Computed values

ordered CdCl1.5Br0.5 (space group P3m1, trigonal)
functional: LDA
formation energy per atom: -1.3 eV/atom

W3Re (space group Immm, orthorhombic)
functional: SCAN
remark: doubtful: it includes the strain energy of another functional's geometry
formation energy per atom: 0.0 eV/atom

PbTiTe3 (space group R3m)
functional: rev-vdW-DF2
formation energy per atom: -0.5 eV/atom

PbWS2Se2 (space group P2/m)
functional: LDA
formation energy per atom: -0.5 eV/atom

Ge2Si3C3Sn2 (space group R3m, rhombohedral)
functional: rev-vdW-DF2
formation energy per atom: 0.4 eV/atom

Ag2Au7Sn3 (space group P3m1, trigonal)
functional: PBE+D3(BJ)
remark: doubtful: it includes the strain energy of another functional's geometry
formation energy per atom: -0.1 eV/atom

ordered InP0.5Sb0.5 (space group Cm, monoclinic)
functional: PBE
remark: doubtful: it includes the strain energy of another functional's geometry
formation energy per atom: 0.1 eV/atom

Mo3PdPt2Si3 (space group P3m1, trigonal)
functional: PBE
formation energy per atom: 0.0 eV/atom

NbZrO4 (space group P-4m2, tetragonal)
functional: PBEsol
formation energy per atom: -3.0 eV/atom

Na2HgI4 (space group I-4, tetragonal)
functional: PBE
formation energy per atom: -1.0 eV/atom

Ga3Al2As2Sb3 (space group R3m)
functional: PBE
formation energy per atom: -0.2 eV/atom

CoCuAl2 (space group P4/mmm)
functional: PBE
formation energy per atom: -0.4 eV/atom

ZrC (space group P63mc)
functional: PBEsol
formation energy per atom: -0.3 eV/atom
expt.: ZrC (Fm-3m): formation enthalpy -48.5 kcal/mol (298 K)

IrCu (space group P-6m2, hexagonal)
functional: MACE-MPA-0 (machine-learned potential)
formation energy per atom: 0.1 eV/atom

Nb2SiAs (space group P63/mmc, hexagonal)
functional: PBE
remark: doubtful: it includes the strain energy of another functional's geometry
formation energy per atom: -0.5 eV/atom

GeZnSnO4 (space group Pmma, orthorhombic)
functional: r²SCAN
remark: doubtful: it includes the strain energy of another functional's geometry
formation energy per atom: -1.4 eV/atom

ordered SnSe1.5Te0.5 (space group P3m1, trigonal)
functional: PBE+D3(BJ)
formation energy per atom: -0.1 eV/atom

Ru2PtNi (space group P-6m2, hexagonal)
functional: PET-OMat-S (machine-learned potential)
formation energy per atom: 0.1 eV/atom

IrSi (space group F-43m, cubic)
functional: PBEsol
formation energy per atom: -0.1 eV/atom
expt.: IrSi (Pnma): formation enthalpy -134 kJ/mol, or -0.694 eV/atom (298 K)

FeSi-type RuSi (space group P213)
functional: r²SCAN
formation energy per atom: -0.7 eV/atom
expt.: RuSi (phase not stated): formation enthalpy -84.5 kJ/mol (298 K)

SnHf2SiO8 (space group Pmmn, orthorhombic)
functional: PBEsol
formation energy per atom: -2.9 eV/atom

Mg2FeVO6 (space group P4/mmm, tetragonal)
functional: PBE
remark: doubtful: it includes the strain energy of another functional's geometry
formation energy per atom: -1.8 eV/atom

InGaC3N6 (space group R3c, rhombohedral)
functional: PBEsol
formation energy per atom: 0.0 eV/atom

PbSiCSn (space group P3m1, trigonal)
functional: PBE
formation energy per atom: 0.6 eV/atom

Y6ScInN8 (space group C2/m, monoclinic)
functional: PBE
remark: doubtful: it includes the strain energy of another functional's geometry
formation energy per atom: -1.7 eV/atom

Tb2Y4Ni2Ga (space group Immm, orthorhombic)
functional: PBE
formation energy per atom: -0.4 eV/atom

WS3 (space group P-421m)
functional: rev-vdW-DF2
remark: doubtful: it includes the strain energy of another functional's geometry
formation energy per atom: -0.2 eV/atom

Mn3Co2RuGe6 (space group Cmmm)
functional: PBEsol
formation energy per atom: -0.2 eV/atom

Ga5AlN6 (space group Cm, monoclinic)
functional: PBEsol+D3(BJ)
remark: doubtful: it includes the strain energy of another functional's geometry
formation energy per atom: -0.7 eV/atom

Pb3C2Ge (space group Cm, monoclinic)
functional: r2SCAN+rVV10
remark: doubtful: it includes the strain energy of another functional's geometry
formation energy per atom: 1.2 eV/atom

CuBe4As3 (space group P-6m2, hexagonal)
functional: PET-OMat-S (machine-learned potential)
formation energy per atom: 0.4 eV/atom

ZrSi2CGe2 (space group P3m1)
functional: RPBE
remark: doubtful: it includes the strain energy of another functional's geometry
formation energy per atom: 0.2 eV/atom